DFT results

* Eu2SiS4 (P2_1/m): GGA-PBEsol largest spin moment on one atom 6.850 μB
* Hf2VSnS8 (P2/m), atomically thin sheet, thickness 1 layer: HISS largest spin moment on one atom 1.085 μB
* GdVO4 (I41/a): r²SCAN largest spin moment on one atom 6.943 μB
* VAl2Cl8 (C2/c): rVV10 largest spin moment on one atom 2.552 μB
* InGa5AlAs7 (R3m), point defect V_Ga^{×} (site 1 of 5), 42-site supercell: AM05 largest spin moment on one atom 0.234 μB
* NaCrSe2 (R3m), (11-20) surface plane, 5.6 Å slab: DFT-LDA largest spin moment on one atom 3.534 μB
* Pt4Pd5Zn4, (110) film, about 14 Å thick (on the ordered crystal's own axes), with Ni for the outermost Pt: r²SCAN (remark: doubtful) largest spin moment on one atom 1.046 μB
* gamma-Ni2SiO4, point defect Pd_Ni, 1 out of 8: GAM largest spin moment on one atom 1.548 μB
* NbVI6 (P-31m), point defect Cu_i^{×}, 24-site supercell: HSE06+D3(BJ) largest spin moment on one atom 2.557 μB
* Ni2PtF8 (C2/m), (001) surface plane, 8.3 Å slab: LDA+U (remark: not the ground state) largest spin moment on one atom 1.788 μB
* MgCrGaS4 (Imma): r²SCAN largest spin moment on one atom 2.886 μB
* montebrasite (LiHAlPO5), point defect V_Al^{×} (site 2 of 2), 36-site supercell: rev-vdW-DF2 (remark: doubtful: differences from other cells or methods may come from unequal k-meshes, smearings or other settings) largest spin moment on one atom 0.547 μB
* monoclinic Na3FeF6: LDA+U largest spin moment on one atom 4.230 μB
* CsLi2H6N3 (Cmcm), Ge substituting for N (5-fold site), 1 in 12: GGA-PBEsol (remark: doubtful: two programs disagree under PBEsol) largest spin moment on one atom 0.307 μB
* β-ZnMoO4, point defect Re_Zn, 1 out of 4: r²SCAN (remark: doubtful: differences from other cells or methods may come from unequal k-meshes, smearings or other settings) largest spin moment on one atom 1.350 μB
* ilmenite-type NiTiO3, (11-20) surface plane, 5.0 Å slab: r2SCAN+rVV10 (remark: not the ground state) largest spin moment on one atom 1.659 μB
* Sc2CrF8 (C2/m), (110) surface plane, 15.3 Å slab: GGA-PBEsol largest spin moment on one atom 3.185 μB
* WAlO4 (C2/m), point defect Re_Al, 1 out of 8: HSE largest spin moment on one atom 2.496 μB
* C3N (Cmmm), point defect V_N^{×}, 32-site supercell: PBEsol+SOC (remark: doubtful: differences from other cells or methods may come from unequal k-meshes, smearings or other settings) largest spin moment on one atom 1.922 μB
* CmCl3 (P6_3/m), (0001) surface plane, 4.1 Å slab: PBEsol+U largest spin moment on one atom 6.694 μB
* Ta8CrCo15 (R-3m): DFT-LDA (remark: doubtful) largest spin moment on one atom 0.000 μB
* KZnB3O6 (P-1), Bi substituting for Zn, 1 in 4: r²SCAN (remark: doubtful: two programs disagree under PBEsol) largest spin moment on one atom 0.178 μB
* Y2CuS2Te2O14 (P-1): r²SCAN largest spin moment on one atom 0.676 μB
* MnVSe3 (Pm), neutral Se vacancy (next to 3 Mn and 1 V), 30-atom cell: mBEEF largest spin moment on one atom 4.257 μB